Simulation summary

At the PBE level, a wurtzite mercury(II) telluride(10-10) slab (8.0 Å film) (remark: doubtful: it includes the strain energy of another functional's geometry) shows a surface energy γ of 0.07 J/m2.
According to PBE, PdNiAlBi (Pmn2_1) has a wavenumber of the lowest-lying optical phonon at the Brillouin zone centre (negative if imaginary) of 55.09 cm-1.
According to PBE+D3, Mg3Al2Si3N8 (Pm) has a computed electronic band gap of 2.72 eV.
According to r2SCAN, an orthorhombic nickel monogermanide(010) slab (Pnma) (8.6 Å film) has a surface energy γ of 1.63 J/m2.
According to PBEsol, a neutral Se-site vacancy in a sheet of GeSSe (36-atom cell) (remark: doubtful) has a work function Φ of 5.07 eV.
According to PBEsol, CoPt2Ni (Pmmm) has a magnetic moment of 0.84 μB per atom.
According to PET-OMat-S (machine-learned potential), In4Sb3As (P-43m) has an E_f of -0.13 eV atom⁻¹.
At the PET-OMAD-S (machine-learned potential) level, HfTa2C3 (Immm) shows a bulk modulus of 283 GPa.
At the r2SCAN level, a tetragonal tungsten silicide(001) slab (I4/mmm) (15.7 Å film) (remark: doubtful: it includes the strain energy of another functional's geometry) shows a surface energy γ of 2.65 J/m2.
According to r2SCAN+D3(BJ), an isolated sheet of MoSeTe (P2_1/m) (1 layer) has a work function Φ of 4.76 eV.
At the HSE06 level, a sheet of WSSe (R3m) (3 layers) (remark: doubtful) shows an ionisation energy of 3.98 eV.
At the r2SCAN+D3(BJ) level, the (010) surface of In2AlAsSb2 (Imm2) (19.8 Å film) shows a CBM depth below vacuum of 4.10 eV.
At the PBE level, a Cl dopant on a N site (next to 2 Hf and 4 Ti) in Hf3TiC2N2 (P4mm) (1 in 8) shows an a of 3.243 angstrom, a length of lattice vector c of 9.192 angstrom, an average nearest-neighbor distance at the 6-coordinate dopant site of 2.528 angstrom and a change in average atomic volume of 3.096 %.
According to SCAN, a Si dopant on a N site in Li5NCl2 (R-3m) (1 in 4) (remark: doubtful: the moment doesn't fit the electron count, so bands are partly filled on this k-mesh) has a computed widest gap in the density of states around E_F of 0.760 eV and a computed HOMO-LUMO energy gap ΔE_HL of 0.000 eV.
According to LAK, a neutral Si-site vacancy (next to 2 Ge, 3 Mo, 3 Si and 2 W) in W2MoGe2Si4 (Fmm2) (27-atom cell) has a DOS near E_F (about ±0.4 eV) of 0.338 states/eV per atom.
According to PBE, a neutral Hf-site vacancy (site 3 of 3) in Hf3SSe5 (P3m1) (63-atom cell) (remark: doubtful: the moment doesn't fit the electron count, so bands are partly filled on this k-mesh) has a computed HOMO-LUMO energy gap ΔE_HL of 0.000 eV.
According to HSE06, an ordered Sc0.5In0.5N(110) slab (P4/mmm) (6.9 Å film) has a computed electronic band gap of 0.47 eV.
According to PBEsol, a neutral Al-on-As antisite in zinc-blende AlAs (F-43m) (32-atom cell) has an average outward relaxation of the first-neighbor shell around the defect of 0.099 angstrom and a largest host-atom relaxation distance of 0.099 angstrom.
At the r2SCAN+D3(BJ) level, a C40 moly disilicide(11-20) slab (3.8 Å film) shows a surface energy γ of 2.64 J/m2.
At the r2SCAN level, a neutral N-site vacancy (site 2 of 4) in YSc5N6 (P2/m) (24-atom cell) shows an average outward relaxation of the first-neighbor shell around the defect of 0.072 angstrom and a largest host-atom relaxation distance of 0.086 angstrom.
At the PBEsol level, an O dopant on a N site (site 4 of 6) in InAl2N3 (P3m1) (1 in 18) (remark: doubtful) shows a total magnetic moment per cell of 0.119 μ_B and a largest local magnetic moment (spin contribution) of 0.007 μ_B.
At the PET-OMat-S (machine-learned potential) level, a neutral Ga interstitial in β-gallium monosulfide (P6_3/mmc) (32-atom cell, Ga-rich) (remark: doubtful: it includes the strain energy of another functional's geometry) shows a defect formation energy of 1.44 eV.
According to r2SCAN, a neutral Hf-site vacancy in ordered Hf0.5Ti0.5N (P4/mmm) (32-atom cell) has a DOS near E_F (about ±0.4 eV) of 0.363 states/eV per atom.
At the r2SCAN+D3(BJ) level, an isolated sheet of ordered InSe0.75S0.25 (Pm) (1 layer) shows an E_f of -0.63 eV atom⁻¹.